First-principles data

## O–Si⁴⁺–O hop of As around site 3 (∠Si–O–Si = 122° and 130°) in model F of a thick Si(001)–SiO2 interface at strain ε = +4.0%
PET-MAD (a learned potential) results
formation energy relative to the atom in crystalline Si: 4.20 eV
energy change in the hop: -1.66 eV

## Si(001)/SiO2 interface (model A) with Si hopping via O-Si⁴⁺-O around site 4 (θ(Si-O-Si) = 126°, 162°)
HSE06 results
formation energy relative to the atom in crystalline Si: 4.20 eV
energy change in the hop: -0.272 eV
migration barrier: 1.61 eV

## Pb jump along Si(0)–Si(II)–O at a rough interface between Si(001) and SiO2 (case 8, Si–Si distance 2.30 Å, Si–O–Si angle 132°)
PET-MAD (a learned potential) results
formation energy relative to the atom in crystalline Si: 2.02 eV
energy change in the hop: -0.391 eV

## Ge hop via O-Si⁴⁺-O (Si(001)/SiO2 interface, model A, around site 4, ∠Si-O-Si 126°/162°, strain -5.0%)
PET-MAD (a learned potential) results
formation energy relative to the atom in crystalline Si: 4.25 eV
energy change in the hop: 0.689 eV

## Si⁰–Si²⁺–O diffusion pathway for phosphorus at the interface between (001) silicon and SiO2 (model A, entry 50: Si–Si = 2.35 Å, Si–O–Si = 148°) subjected to +3.0% strain
PET-MAD (a learned potential) results
formation energy relative to the atom in crystalline Si: 2.14 eV
migration barrier: 1.55 eV

## Sb migration along Si³⁺-O-Si⁴⁺ at the Si(110)/SiO2 interface under -1.2% strain (model A, across site 19, Si-O-Si angle 143°)
PET-MAD (a learned potential) results
formation energy relative to the atom in crystalline Si: 4.66 eV
energy change in the hop: -1.97 eV
migration barrier: 0.0564 eV

## S migration along the Si⁰-Si³⁺-O pathway at the Si(111)/SiO2 interface (model E, entry 33, Si-Si bond length 2.43 Å, Si-O-Si bond angle 131°)
PET-MAD (a learned potential) results
formation energy relative to the atom in crystalline Si: -2.40 eV
migration barrier: 4.80 eV

## Si(001)/SiO2 interfacial Pb hop (path Si(0)-Ge-O, Si(3+) replaced by Ge, model A, entry #1, Si-Si 2.39 Å, Si-O-Si 118 deg, strain +2.5%)
PET-MAD (a learned potential) results
formation energy relative to the atom in crystalline Si: 2.42 eV
energy change in the hop: -1.10 eV